| compound | symmetry | functional | result |
|---|---|---|---|
| K$_5$AtCl$_4$ | #166 | DFT-r2SCAN | r²SCAN bandgap excluding SOC 3.47 eV |
| TaNb$_4$S$_8$ | #194 | DFT-r2SCAN | (ρλ)_max (worst transport axis) 113 ×10⁻¹⁶ Ω m²; spin polarization P of the electric current 18 % |
| La$_6$Bi$_5$Te | #12 | r²SCAN+rVV10 | second-order elastic constant C$_{46}$ 19.7 GPa |
| Sc$_6$As$_2$P$_3$Te | #12 | DFT-r2SCAN | K$_0$ 93 GPa |
| NiCr$_7$O$_{12}$ | #161 | r²SCAN+U | volume per atom 9.7 A^3/atom |
| Sc$_4$O$_4$S$_3$ | #38 | DFT-r2SCAN | energy above the convex hull 52 meV per atom; atomisation energy per atom 6.29 eV per atom; density 3.63 g cm⁻³ |
| CsCrTeO$_6$ | #149 | DFT-r2SCAN | volume per atom 16.9 A^3/atom |
| K$_3$Na$_3$NiF$_8$ | #166 | r²SCAN+U | abs(C$_Q$) for Na 2.48 MHz; highest Na NQR frequency 1.25 MHz; V$_{zz}$ at the Ni nucleus 0.082 ×10²¹ V/m²; η$_Q$(Ni) 0.00; abs(C$_Q$) for Ni 0.322 MHz; highest Ni NQR frequency 0.161 MHz |
| Sc6IrAs2 | P-62m | DFT-r2SCAN | K$_0$ 92 GPa |
| K$_3$SbO$_3$ | #198 | DFT-r2SCAN | pressure derivative of the band gap 81.0 meV/GPa; calculated derivative of the band gap with respect to ln V -1.88 eV; calculated change in the smallest direct energy gap per unit volumetric strain -1.90 eV; modulus of hydrostatic compression 23.2 GPa |
| SrMo(PO$_4$)$_2$ | #2 | r²SCAN+U | energy above the convex hull 98 meV per atom; density 3.80 g cm⁻³ |
| Ba3Pa2PuAs6 | C2/m | r²SCAN+rVV10 | shortest Pa–As bond length 2.88 angstrom; shortest Pu–As bond length 2.99 angstrom; shortest Ba–As bond length 3.25 angstrom |